Zr2V2C3 (space group C2/m, no. 12) was studied in linear response in r²SCAN, where its electron-phonon coupling λ equals 0.40.

AcAu3 (space group P6_3/mmc, no. 194) was studied in DFT (r2SCAN), where its net magnetic moment equals 0.00 μB per atom.

BaBiO3 (space group Pm-3m) was studied in G0W0 from r²SCAN, where its narrowing of the bands at the Fermi level by G0W0 from r2SCAN equals -7 %, its occupied bandwidth by G0W0 from r2SCAN equals 14.38 eV and its quasiparticle weight Z at the Fermi level by G0W0 from r2SCAN equals 0.669.

Rb2HgSnTe4 (space group I-42m, no. 121) was studied in perturbation theory (r²SCAN), where its electronic permittivity, as AMSET was given it equals 7.1.